Calculated properties

YAl3Cl12 [P3_112, #151] by r²SCAN+rVV10 -> G 3 GPa, Young modulus 8 GPa